Simulation summary

## α-quartz SiO₂, Cuᵢ, charge +2, spin 1/2, about C1 symmetry, nucleus: O with 2 Si at 1.63 to 1.67 Å, 2.4 Å from the atom with the most spin
HSE06 results
remark: the sign means little, as η is near 1
¹⁷O quadrupolar coupling constant CQ: -4.79 MHz
η: 0.92

## gaseous MoPhF5, name: pentafluoro(phenyl)molybdenum
B2GP-PLYP-D3(BJ)//ωB97X-D3(BJ) results
remark: not checked against measurements
vertical ionisation energy (VIE): 9.89 eV
adiabatic ionization energy (AIE) including structural rearrangement of the cation: 8.27 eV
EA_vert: 3.10 eV
EA (adiabatic): 3.72 eV
anion VDE: 4.11 eV

## amorphous InGaZnO₄ cooled from the melt at 270 K/ps, O atom (bonded to 2 In and 1 Ga; 2.87 Å from the defect) at an O vacancy holding one H (charge +1; as H on metal; the missing O was bonded to 1 In, 1 Ga and 1 Zn; nearest metals Ga at 2.0 Å, In at 2.1 Å, Zn at 2.7 Å, In at 3.1 Å and Ga at 3.4 Å)
HSE06 on r2SCAN geometries results
remark: such values missed their lab check; a learned potential made the glass
C_Q (e²qQ/h) of ¹⁷O: 5.50 MHz

## gaseous HfCl3(NEt2)⁺, doublet, cation of: trichloro(diethylamido)hafnium
ωB97X-D3(BJ) results
zero-point energy EZP: 3.866 eV

## outward hopping of atomic N at the Mo(110) facet, 6 N adatoms per cell (10.7 nm⁻²), the most weakly bound one resurfacing from its preferred site at most 2.15 Å deep to its preferred surface site while the rest remain adsorbed
r2SCAN+rVV10 on rescaled rev-vdW-DF2 geometries results
remark: not checked against measurements; the saddle leads to a state with another adatom moved
overall energy barrier without zero-point correction: 1.74 eV

## O interstitial near the amorphous HfO₂/amorphous InGaZnO₄ interface, 1.8 Å into the amorphous HfO2 from interface 1, bonded to 3 Hf at charge +2, bonded to 1 Ga + 2 Hf + 1 In at charge -2
HISS results
remark: one site in one model; the defect moves or rebonds away from this site; the same calculation in HSE06 missed its lab check
effective correlation energy U (negative for negative-U behavior), charge state 0: 1.76 eV

## gas-phase reaction S(OH)2 → S(OH) + OH
a collision-limit estimate on PBE0-D3(BJ) results
remark: not checked against measurements
maximum possible log10 k∞ at 200 °C, k∞ in s⁻¹: -15.3
maximum possible log10 k∞ at 300 °C, k∞ in s⁻¹: -9.5
maximum possible log10 k∞ at 400 °C, k∞ in s⁻¹: -5.4

## otherwise hydrogen-covered germanium (110) face, band of the antisymmetric deformation of SiH3 bonded to Ge (2 modes per cell) at the reacting site after the step SiH4(g) → SiH3* + H* (at two bonded surface atoms (bare Ge and bare Ge)), cell covering 1.4 square nanometres
r2SCAN+rVV10 results
remark: the product may have lower forms
harmonic freq. (intensity-weighted avg.): 934 1/cm
harmonic wavenumber after deuteration (H → D): 670 1/cm

## Al on Ti's site in a stack of amorphous HfO2 and amorphous SiO2 between TiN(001) electrodes with 1.7 more O per nm², in the electrode's outer plane at interface 1 (with the amorphous HfO2), at a site bonded to 5 N + 1 O, 8.6×10¹³ per cm²
LAK results
remark: one site in one model
Bader effective charge of the Al atom (negative = electrons gained): 2.56 e

## bare Co(0001) slab, C atom (in CH3; bonded to 3 H, and to 3 Co of the surface) of reacted SiMe3Cl (split into C2H6Si (on Co), CH3 (on Co) and Cl (on Co)), coverage = 1.19/nm2
RPBE ΔSCF on r2SCAN+rVV10 geometries results
remark: its lab check passed, but had no case like this; other products may be lower
binding energy Eb of the carbon 1s level with respect to the Fermi energy after calibration to one experimental line: 283.94 eV

## zinc blende GaN with In on 33.3% of the cation sites, stress-free, one quasi-random Ga32In16N48 cell
r2SCAN results
remark: not checked against measurements
cell length a: 4.662 Å

## product complex of the gas-phase silylation Cu(hfac)(vtms) + SiH4 → Cu(SiH3)(vtms) + Hhfac, singlet; Hhfac: hexafluoroacetylacetone (enol), hfac: hexafluoroacetylacetonate, vtms: vinyltrimethylsilane, SiC5H12
ωB97X-D3(BJ) results
entropy change from the isolated reactants at 298 K and 1 bar: -127.9 J/(mol K)
total Hirshfeld charge of the reactant 1 fragment: 0.22 e